Computed values

cubic niobium aluminum telluride (Nb₄AlTe₈) (space group F4̄3m), (111)-plane biaxial strain: +1.5% / DFT-r2SCAN / N(E) within ~0.4 eV of E_F: 0.476 states/eV per atom
trigonal Hf₄Nb₂CN₅ (space group P3̄m1) / DFT-PBE / N(E) within ~0.4 eV of E_F: 0.242 states/eV per atom
Cd5HgTe6 (space group C2/m) / revTPSS / N(E) within ~0.4 eV of E_F: 0.184 states/eV per atom
Al4TiC4 (space group P-3m1) / DFT-PBE / N(E) within ~0.4 eV of E_F: 0.146 states/eV per atom
B2 MnHg / DFT-PBE / N(E) within ~0.4 eV of E_F: 0.609 states/eV per atom / maximum spin magnetic moment on a single atom: 3.818 μ_B [experimental value: ordered moment 3.9 μB (for Mn, neutron diffraction)]
AlB5P6 (space group Amm2) / DFT-r2SCAN / N(E) within ~0.4 eV of E_F: 0.051 states/eV per atom
tetragonal Mo₅B₂Si (space group I4/mcm) / r2SCAN+SOC / N(E) within ~0.4 eV of E_F: 0.583 states/eV per atom
monoclinic rhodium platinum oxide (RhPt₃O₈) (space group P2/m) / DFT-r2SCAN (remark: doubtful) / N(E) within ~0.4 eV of E_F: 0.254 states/eV per atom / spin polarisation in the vicinity of the Fermi level: -45.46 %